Co2AuAl3 (P4/mmm) | r²SCAN | mean Bader basin volume (Co): 18.6 Å³ | mean Bader basin volume (Au): 22.9 Å³ | mean Bader basin volume (Al): 6.0 Å³
tetragonal Pd3ZnAl2 (P4/mmm) | r²SCAN | mean Bader basin volume (Pd): 20.2 Å³ | mean Bader basin volume (Zn): 11.7 Å³ | mean Bader basin volume (Al): 6.3 Å³
orthorhombic Ca3Pt2Al2 (Pbcm) | r²SCAN | mean Bader basin volume (Ca): 14.9 Å³ | mean Bader basin volume (Pt): 38.2 Å³ | mean Bader basin volume (Al): 19.9 Å³
tetragonal Sr2Pd3PtSb4 (P-4m2) | r²SCAN | mean Bader basin volume (Sr): 19.5 Å³ | mean Bader basin volume (Pd): 22.5 Å³ | mean Bader basin volume (Pt): 25.4 Å³ | mean Bader basin volume (Sb): 25.6 Å³
C14H6N2O4 (P-1) | r²SCAN+rVV10 | mean Bader basin volume (C): 8.4 Å³ | mean Bader basin volume (H): 4.8 Å³ | mean Bader basin volume (O): 18.0 Å³ | mean Bader basin volume (N): 14.0 Å³
monoclinic Mg2Ni2In (C2/c) | r²SCAN | mean Bader basin volume (Mg): 6.4 Å³ | mean Bader basin volume (Ni): 22.2 Å³ | mean Bader basin volume (In): 25.3 Å³
rhombohedral CuFeF6 (R-3) | r²SCAN+U | mean Bader basin volume (Cu): 7.0 Å³ | mean Bader basin volume (Fe): 7.0 Å³ | mean Bader basin volume (F): 13.5 Å³
monoclinic LiCe2Br6 (C2/m) | r²SCAN+rVV10 | mean Bader basin volume (Li): 4.5 Å³ | mean Bader basin volume (Ce): 22.1 Å³ | mean Bader basin volume (Br): 37.9 Å³
monoclinic Ba2MgGa3 (Cm) | r²SCAN | mean Bader basin volume (Ba): 29.1 Å³ | mean Bader basin volume (Mg): 11.5 Å³ | mean Bader basin volume (Ga): 32.1 Å³
rhombohedral K8I4BrCl3 (R-3m) | r²SCAN+rVV10 | mean Bader basin volume (K): 22.3 Å³ | mean Bader basin volume (I): 59.1 Å³ | mean Bader basin volume (Br): 47.6 Å³ | mean Bader basin volume (Cl): 42.0 Å³
Sc2Fe2In (C2/m) | r²SCAN | mean Bader basin volume (Sc): 11.9 Å³ | mean Bader basin volume (Fe): 19.6 Å³ | mean Bader basin volume (In): 25.3 Å³
tetragonal ScMg3Zn4 (I4/mmm) | r²SCAN | mean Bader basin volume (Sc): 12.2 Å³ | mean Bader basin volume (Mg): 6.4 Å³ | mean Bader basin volume (Zn): 27.2 Å³